Computed values

MgO2Sn in P4mm was studied in DFT-r2SCAN (remark: doubtful: it includes the strain energy of another functional's geometry), where its formation energy from the elements equals -2.0 eV/atom.